- a free-standing (001) film of 6 cation layers cut from tetragonal (P42/nmc) Hf0.5Zr0.5O2, indexed on a 3.6 × 3.6 × 5.2 Å cell, Hf and Zr in alternate planes, with 1 HF taken up on each face per 26 Å² cell: HSE06 on r2SCAN+rVV10 geometries (remark: not checked against measurements; the film left that phase as it relaxed, and what it became depends on the search) slab energy in excess of the bulk crystal and free HF at 0 K, divided by the total area of both surfaces -0.128 J/m2, E_form from bulk monoclinic P21/c and free molecular HF at 0 K 90.2 meV per cation, adsorption energy per HF relative to the bare film (negative if favorable) -2.282 eV
- polar o-phase (Pca21) ZrO2 (111) film with 5 layers of metal ions and vacuum on both sides, polar axis along c, 4 O per surface replaced by 2 F each, per 46 Å² cell: LDA on r2SCAN+rVV10 geometries (remark: not checked against measurements; includes the effect of the field from its faces' net charge) slab excess energy over the bulk crystal and isolated HF and H2O at 0 K, divided by the combined area of both faces -0.990 J/m2, ΔE vs. bulk m-phase (P21/c) and free HF and H2O at 0 K -242.6 meV per cation, ΔE per O → 2 F exchange vs. the bare slab (HF in, H2O out, negative if favorable) -1.802 eV
- a free-standing (011) film of 12 cation layers cut from polar orthorhombic (Pca21) HfO2, polar axis c, bare: r2SCAN on r2SCAN+rVV10 geometries (remark: not checked against measurements; includes the effect of the field from its faces' net charge; it may have no barrier to the lower form; only metastable) surface excess energy per unit area relative to the parent crystal, averaged over both sides 2.126 J/m2, E_rel (reference: bulk monoclinic P21/c) 472.4 meV per cation